Calculated properties

Ho5PdSb2 in Pnma | r2SCAN+rVV10 | net spin magnetic moment with spin-orbit coupling, excluding 4f moments 0.89 μB per formula unit
CdPrTl in P63/mmc | r²SCAN | net spin magnetic moment with spin-orbit coupling, excluding 4f moments 0.13 μB per formula unit
Tb7RuI12 in R-3 | r2SCAN+rVV10 | net spin magnetic moment with spin-orbit coupling, excluding 4f moments 1.00 μB per formula unit